Calculated properties

When a (100)-oriented SrMgPdGe2 surface (I-4m2) (4.3 Å thick layer) is calculated with DFT-HSE06, the work function is 2.9 eV.

When a neutral silver-on-selenium antisite in AgAlGeSe4 (I-4) (35 atoms per supercell) is calculated with DFT-r2SCAN, the average outward relaxation of the first-neighbor shell around the defect is -0.352 Å and the largest displacement magnitude among host-lattice atoms is 0.755 Å.

We ran DFT-PBEsol on a (010)-oriented Nb3Pd surface (Cmmm) (6.6 Å thick layer) and found that its computed band gap Eg is 0.0 eV.

When an yttrium atom occupying a scandium lattice site (14-fold site) in Sc4PtCu2Ga (R-3m) (1-in-16 replacement) is calculated with DFT-r2SCAN, the substitution energy is 0.2 eV.

We ran r2SCAN+SOC on a sulfur atom occupying a nitrogen lattice site in delta′-dititanium nitride (1-in-10 replacement) and found that its near-Fermi-level density of states (DOS, window half-width ≈ 0.4 eV) is 0.486 states/eV per atom.

We ran MS2 on Cu2InGaSe4 (I-4) and found that its ΔEf is -0.3 eV per atom.

When Fe substituting for Ni in Ca3NiGa3 (P-1) (1 in 4) is calculated with DFT-r2SCAN, the near-Fermi-level density of states (DOS, window half-width ≈ 0.4 eV) is 0.610 states/eV per atom, the spin polarization ratio near the Fermi energy is -1.08 %, the net spin magnetic moment per cell is 2.292 Bohr magnetons and the largest local magnetic moment (spin contribution) is 2.732 Bohr magnetons.

We ran PET-MAD-S 1.6 (machine-learned potential) on a neutral Sn vacancy (site 3 of 5) in Au2Cu4Sn5Bi (P3m1) (36-atom cell, from the pure elements) and found that its defect formation enthalpy ΔHf is 1.3 eV.

When PdTi2Ge2 (P4/mbm) is calculated with DFT-r2SCAN, the near-Fermi-level density of states (DOS, window half-width ≈ 0.2 eV) is 0.595 states/eV per atom.

When ScIn2GaN4 (Cm) is calculated with DFT (LDA), the computed widest DOS gap near the Fermi level EF is 1.057 eV and the computed energy of the lowest unoccupied state relative to the highest occupied state is 1.057 eV.

When a neutral missing silicon atom (4-fold site) in Ca2Pt4GaSi3 (P-4m2) (40 atoms per supercell) is calculated with DFT-r2SCAN, the near-Fermi-level density of states (DOS, window half-width ≈ 0.4 eV) is 0.475 states/eV per atom.

We ran DFT-r2SCAN on the (11-20) surface of Hf2CoCuGe2 (P3m1) (6.1 Å film) and found that its nearest-neighbor distance averaged over all atoms is 2.487 Å, its film thickness t from the outermost nuclear positions is 4.399 Å and its smallest interatomic separation is 2.353 Å.

We ran r2SCAN+D3(BJ) on Sr2SI2 (C2/m) and found that its volume per atom is 37 Å^3/atom.

We ran LAK on a neutral germanium-on-silicon antisite (site 4 of 5) in GeSi11 (P31m) (Si-rich limit, 36-atom supercell) (remark: doubtful: it includes the strain energy of another functional's geometry) and found that its defect formation enthalpy ΔHf is -0.2 eV.

When a neutral Se vacancy (site 1 of 3) in Pt3TeS2Se3 (P3m1) (36-atom cell, from the pure elements) is calculated with HSE06+D3(BJ) (remark: doubtful: it includes the strain energy of another functional's geometry), the defect formation enthalpy ΔHf is 2.0 eV.

When Pt2Pd3Cu (P4/mmm) is calculated with PET-MAD-S 1.6 (machine-learned potential), the bulk modulus is 186 GPa.

When Sn4Ge4TeSSe6 (Pm) is calculated with SCAN0 (remark: doubtful: it includes the strain energy of another functional's geometry), the ΔH_mix relative to Sn2Ge2SSe3 (R3m) and Sn2Ge2TeSe3 (R3m) is 12.56 meV per atom.

When K2CdGeSeS3 (Cm) is calculated with DFT-HSE06, the ΔEf is -0.9 eV per atom.

We ran r2SCAN+rVV10 on Sc4FeTe (C2/c) and found that its computed band gap Eg is 0.0 eV.

We ran DFT-r2SCAN on La3Au3AlGa5 (Cm) and found that its mean interatomic distance between gallium and its 10 nearest neighbouring atoms is 2.979 Å and its mean interatomic distance between aluminum and its 10 nearest neighbouring atoms is 2.962 Å.

We ran DFT-PBEsol on a (110)-oriented Ba2As surface (Fm-3m) (13.6 Å thick layer) and found that its work function is 2.4 eV.

We ran DFT-r2SCAN on ScGa11Ge6O30 (P1) and found that its ΔEf is -2.0 eV per atom.

When Se substituting for Cl in UNCl (P4/nmm) (25% Se) is calculated with HSE12, the net spin magnetic moment per cell is 7 Bohr magnetons and the largest local magnetic moment (spin contribution) is 1.999 Bohr magnetons.

When a phosphorus atom occupying a nitrogen lattice site (site 5 of 5) in Hf4Zr3C2N5 (I4mm) (P doping level: 20%) is calculated with BEEF-vdW, the near-Fermi-level density of states (DOS, window half-width ≈ 0.4 eV) is 0.295 states/eV per atom.